We ran transition-state theory on optB88-vdW//r2SCAN+rVV10 on the reaction Mo(cht)(CO)3 → Mo(cht)(CO)2* + CO* (Mo(cht)(CO)3 = tricarbonyl(cycloheptatriene)molybdenum) at a full inhibitor layer of butanethiol (bound by BuSH → C4H9S* + ½ H2; 5.9 per nm²), less one molecule per cell, on clean Mo(110) surface (in-plane cell area 1.54 nm², pressure of the gas 10 Pa) (remark: not checked against measurements; a higher saddle may lie on the way; a spectator ligand has slipped on or left its metal; from a constrained structure, not a true saddle; other bonds change too; the inhibitors move aside, over an unknown barrier; the top may be a constrained point on the way into the layer; with estimated vibrations) and found that its log10 of the net turnover frequency in s⁻¹ at 150 °C, neglecting competing reactions is -25.0, its log10 of the net turnover frequency in s⁻¹ at 250 °C, neglecting competing reactions is -20.9 and its log10 of the net turnover frequency in s⁻¹ at 350 °C, neglecting competing reactions is -18.2.

We ran transition-state theory on r2SCAN+rVV10 on the reaction imidazole → N2C3H3* + H* (by N-H scission) on clean W(110) surface (in-plane cell area 1.13 nm², pressure of the gas 10 Pa) (remark: this method missed its lab check on sticking probabilities; assumes that the H is carried off; with estimated vibrations) and found that its log10 of the net turnover frequency in s⁻¹ at 150 °C, neglecting competing reactions is 3.0, its log10 of the net turnover frequency in s⁻¹ at 250 °C, neglecting competing reactions is 4.3, its log10 of the net turnover frequency in s⁻¹ at 350 °C, neglecting competing reactions is 4.4 and its log10 of the net turnover frequency in s⁻¹ at 450 °C, neglecting competing reactions is 4.4.

When the reaction [C6H5N]H* + Mo(NtBu)2(NMe2)2 → [C6H5N]Mo(NtBu)2(NMe2)* + HNMe2 (Mo(NtBu)2(NMe2)2 = bis(tert-butylimido)bis(dimethylamido)molybdenum) at a full inhibitor layer of aniline (bound by aniline + OH* → C6H6N* + H2O; 4.5 per nm²), less one molecule per cell, on amorphous Al2O3 with 7.2 OH per nm² (1.11 nm² cell, gas at 10 Pa) is calculated with transition-state theory on optB88-vdW//r2SCAN+rVV10 (remark: not checked against measurements; crowded by its periodic images; one patch of a glass that a learned potential made; the slab has a lower form; with estimated vibrations), the log10 of the net turnover frequency in s⁻¹ at 150 °C, neglecting competing reactions is -25.3, the log10 of the net turnover frequency in s⁻¹ at 250 °C, neglecting competing reactions is -21.6 and the log10 of the net turnover frequency in s⁻¹ at 350 °C, neglecting competing reactions is -19.0.

When the reaction HfCp(NMe2)3 → Hf(C5H5)(NMe2)2* + NMe2* (HfCp(NMe2)3 = (cyclopentadienyl)tris(dimethylamido)hafnium) at a full inhibitor layer of hexanethiol (bound by HexSH → C6H13S* + ½ H2; 5.7 per nm²) on bare Ru(0001) (1.57 nm² cell, gas at 10 Pa) is calculated with transition-state theory on optB88-vdW//r2SCAN+rVV10 (remark: not checked against measurements; a structure isn't fully relaxed; a surface atom is drawn up, over an unknown barrier; from a constrained structure, not a true saddle; the final products' energy is unknown; the inhibitors move aside, over an unknown barrier; with estimated vibrations), the log10 of the net turnover frequency in s⁻¹ at 150 °C, neglecting competing reactions is -79.9, the log10 of the net turnover frequency in s⁻¹ at 250 °C, neglecting competing reactions is -66.0 and the log10 of the net turnover frequency in s⁻¹ at 350 °C, neglecting competing reactions is -56.5.

We ran transition-state theory on rev-vdW-DF2//r2SCAN+rVV10 on the reaction [C4H10O3Si]H* + Ru(EtCp)2 → [C4H10O3Si]Ru(EtCp)* + EtCpH (Ru(EtCp)2 = bis(ethylcyclopentadienyl)ruthenium) at a full inhibitor layer of butyltrihydroxysilane (bound by Si(nBu)(OH)3 + NH2* → SiC4H11O3* + NH3; 3.4 per nm²) on amorphous Si3N4 with 4.3 NH2 and 4.3 NH per nm² (1.16 nm² cell, gas at 10 Pa) (remark: not checked against measurements; its edge-sharing tetrahedra may be unusually reactive; one patch of a glass that a learned potential made; the slab has a lower form; with estimated vibrations) and found that its log10 of the net turnover frequency in s⁻¹ at 150 °C, neglecting competing reactions is -27.9, its log10 of the net turnover frequency in s⁻¹ at 250 °C, neglecting competing reactions is -22.9 and its log10 of the net turnover frequency in s⁻¹ at 350 °C, neglecting competing reactions is -19.4.

When the reaction PH2(tBu) → PH(tBu)* + H* (opening one of the surface's Si-O bonds; PH2(tBu) = (tert-butyl)phosphine) on amorphous SiO₂ after drying, with exposed, strained Si and a free OH coverage of 1.4 per nm² (in-plane cell area 1.45 nm², pressure of the gas 10 Pa) is calculated with transition-state theory on r2SCAN+rVV10 (remark: this method missed its lab check on sticking probabilities; one patch of a glass that a learned potential made; the product can fall back, so it assumes a further step that takes 1 s; the slab has a lower form; with estimated vibrations), the log10 of the net turnover frequency in s⁻¹ at 150 °C, neglecting competing reactions is -5.9, the log10 of the net turnover frequency in s⁻¹ at 250 °C, neglecting competing reactions is -6.7, the log10 of the net turnover frequency in s⁻¹ at 350 °C, neglecting competing reactions is -7.7 and the log10 of the net turnover frequency in s⁻¹ at 450 °C, neglecting competing reactions is -8.5.

We ran transition-state theory on optB88-vdW//r2SCAN+rVV10 on the reaction Hf(NO3)4 → Hf(NO3)3* + NO3* on a-HfO₂ with an OH site density of 6.7 sites/nm² (in-plane cell area 1.19 nm², pressure of the gas 10 Pa) (remark: r2SCAN+rVV10 missed its lab check on sticking probabilities; a higher saddle may lie on the way; a lower, reacted state exists; one patch of a glass that a learned potential made; the product can fall back, so it assumes a further step that takes 1 s) and found that its log10 of the net turnover frequency in s⁻¹ at 150 °C, neglecting competing reactions is 3.3, its log10 of the net turnover frequency in s⁻¹ at 250 °C, neglecting competing reactions is 2.8, its log10 of the net turnover frequency in s⁻¹ at 350 °C, neglecting competing reactions is 2.5 and its log10 of the net turnover frequency in s⁻¹ at 450 °C, neglecting competing reactions is 1.5.

When the reaction triazole → C2H3N3* (with its ring open; triazole = 1,2,4-triazole) on bare TiN(100) slab (in-plane cell area 1.16 nm², pressure of the gas 10 Pa) is calculated with transition-state theory on r2SCAN+rVV10 (remark: this method missed its lab check on sticking probabilities; with estimated vibrations), the log10 of the net turnover frequency in s⁻¹ at 150 °C, neglecting competing reactions is -0.5, the log10 of the net turnover frequency in s⁻¹ at 250 °C, neglecting competing reactions is -0.1, the log10 of the net turnover frequency in s⁻¹ at 350 °C, neglecting competing reactions is 0.0 and the log10 of the net turnover frequency in s⁻¹ at 450 °C, neglecting competing reactions is 0.0.

When the reaction HfCp(NMe2)3 → Hf(C5H5)(NMe2)2* + NMe2* (HfCp(NMe2)3 = (cyclopentadienyl)tris(dimethylamido)hafnium) at a full inhibitor layer of pyridine (bound by pyridine → C5H4N* + ½ H2; 4.7 per nm²) on bare Cu(111) (1.48 nm² cell, gas at 10 Pa) is calculated with transition-state theory on r2SCAN+rVV10 (remark: not checked against measurements; a surface atom is drawn up, over an unknown barrier; from a constrained structure, not a true saddle; the final products' energy is unknown; with estimated vibrations), the log10 of the net turnover frequency in s⁻¹ at 150 °C, neglecting competing reactions is -44.0, the log10 of the net turnover frequency in s⁻¹ at 250 °C, neglecting competing reactions is -36.6 and the log10 of the net turnover frequency in s⁻¹ at 350 °C, neglecting competing reactions is -31.6.

We ran transition-state theory on ωB97M-V//r2SCAN+rVV10 on the reaction BuPO3H2 → PC4H10O3* + H* (BuPO3H2 = butylphosphonic acid) on a-Ta₂O₅ with an OH site density of 4.7 sites/nm² (in-plane cell area 1.27 nm², pressure of the gas 10 Pa) (remark: r2SCAN+rVV10 missed its lab check on sticking probabilities; a higher saddle may lie on the way; no saddle was found; one patch of a glass that a learned potential made; the product can fall back, so it assumes a further step that takes 1 s; the slab has a lower form) and found that its log10 of the net turnover frequency in s⁻¹ at 150 °C, neglecting competing reactions is 4.3, its log10 of the net turnover frequency in s⁻¹ at 250 °C, neglecting competing reactions is 4.3, its log10 of the net turnover frequency in s⁻¹ at 350 °C, neglecting competing reactions is 3.8 and its log10 of the net turnover frequency in s⁻¹ at 450 °C, neglecting competing reactions is 1.2.